{"formula": "LaAgF4", "sg": "P4/mmm, tetragonal", "xc": "G0W0 from r2SCAN (with r2SCAN's spin-orbit coupling added)", "calculated spin-orbit-corrected G0W0 minimum direct gap [eV]": 6.16, "calculated G₀W₀+SOC gap difference E_g(direct) − E_g(fundamental) [eV]": 0.00}
{"formula": "ordered GaAs0.75P0.25", "sg": "P-43m, cubic", "xc": "G0W0 from r2SCAN (with r2SCAN's spin-orbit coupling added)", "calculated spin-orbit-corrected G0W0 minimum direct gap [eV]": 1.71, "calculated G₀W₀+SOC gap difference E_g(direct) − E_g(fundamental) [eV]": 0.00}
{"formula": "MgCd2S3", "sg": "Cmc21, orthorhombic", "xc": "G0W0 from r2SCAN (with r2SCAN's spin-orbit coupling added)", "calculated spin-orbit-corrected G0W0 minimum direct gap [eV]": 3.38, "calculated G₀W₀+SOC gap difference E_g(direct) − E_g(fundamental) [eV]": 0.00}
{"formula": "Ba2OTe", "sg": "P4/nmm, tetragonal", "xc": "G0W0 from r2SCAN (with r2SCAN's spin-orbit coupling added)", "calculated spin-orbit-corrected G0W0 minimum direct gap [eV]": 1.93, "calculated G₀W₀+SOC gap difference E_g(direct) − E_g(fundamental) [eV]": 0.09}